With optB88-vdW//rev-vdW-DF2, we obtain for the reaction Ru(PhEt)(chd)* → Ru(cyclo[C(CHCH3)CHCHCHCHCH])(chd)* + H* on Ru(0001) precovered with 3.8 NH per nm² (1.59 nm² cell, PhEt: ethylbenzene, chd: 1,3-cyclohexadiene) (remark: the same calculation in rev-vdW-DF2 missed its lab check on clean surfaces' barriers; any barrier to entering the layer is left out) a transition-state energy referenced to the vapor-phase reactant of -0.74 eV.
Calculations on N2H4* → NH2NH* + H* on Mo(110) precovered with 6.2 Br/nm² (1.12 nm² surface supercell) with RPBE//rev-vdW-DF2 (remark: any barrier to entering the layer is left out) yield a transition-state energy referenced to the vapor-phase reactant of 0.31 eV.